Calculated properties

The (110) face of Ta3Cr (P4/mmm) (6.7 Å film) was studied in MS0 (remark: doubtful: it includes the strain energy of another functional's geometry), where its surface energy per unit area equals 2.82 J/m2.

The (110) face of Sc4ZrAg5 (P4/mmm) (4.7 Å film) was studied in HSE (remark: doubtful: it includes the strain energy of another functional's geometry), where its surface energy per unit area equals 1.27 J/m2.

Within HSE, the (11-20) face of Mg4Pd2GaAl (P-6m2) (8.8 Å film) (remark: doubtful: it includes the strain energy of another functional's geometry) is found to have a surface energy per unit area of 1.17 J/m2.

The (100) face of BiPO4 (Cmcm) (3.5 Å film) was studied in MACE-MPA-0+D3(BJ) (machine-learned potential), where its surface energy per unit area equals 0.66 J/m2.

The (110) face of Ge3Se4 (C2/m) (10.7 Å film) was studied in DFT-LDA (remark: doubtful: it includes the strain energy of another functional's geometry), where its surface energy per unit area equals 0.37 J/m2.

The (11-20) surface of Hf4C2AsS (P-6m2) (5.0 Å film) was studied in HSE (remark: doubtful: it includes the strain energy of another functional's geometry), where its surface energy per unit area equals 2.41 J/m2.

The (001) face of YSeO3F (P2_1/c) (10.6 Å film) was studied in r²SCAN, where its surface energy per unit area equals 0.60 J/m2.

Within vdW-DF3-opt2, the (110) face of IrGaGe2 (Cmcm) (7.1 Å film) (remark: doubtful: it includes the strain energy of another functional's geometry) is found to have a surface energy per unit area of 1.34 J/m2.

The (10-10) face of V2Fe3Si (P6_3/mmc) (8.0 Å film) was studied in r2SCAN+rVV10 (remark: doubtful: it includes the strain energy of another functional's geometry), where its surface energy per unit area equals 2.89 J/m2.

The (101) face of Zr4GaSi (P4/mcc) (4.1 Å film) was studied in r2SCAN+SOC (remark: doubtful: it includes the strain energy of another functional's geometry), where its surface energy per unit area equals 1.94 J/m2.

Within r²SCAN, the (010) surface of CaYRhGa (Amm2) (4.0 Å film) is found to have a surface energy per unit area of 0.97 J/m2.

Within GGA-PBEsol, the (101) surface of MoIr5Al4 (P4/mmm) (5.7 Å film) is found to have a surface energy per unit area of 2.98 J/m2.

The (11-20) surface of HfTiN2 (R-3m) (6.2 Å film) was studied in r2SCAN+SOC (remark: doubtful: it includes the strain energy of another functional's geometry), where its surface energy per unit area equals 3.00 J/m2.

Within HSE, the (101) face of Nb5Mo4Ru (P4/mmm) (12.5 Å film) (remark: doubtful: it includes the strain energy of another functional's geometry) is found to have a surface energy per unit area of 3.23 J/m2.

The (100) face of Ta2VSi2 (P4/mbm) (12.9 Å film) was studied in r2SCAN+rVV10 (remark: doubtful: it includes the strain energy of another functional's geometry), where its surface energy per unit area equals 3.02 J/m2.

Within vdW-DF2, the (110) face of CrMnAl2 (P4mm) (8.2 Å film) (remark: doubtful: it includes the strain energy of another functional's geometry) is found to have a surface energy per unit area of 1.38 J/m2.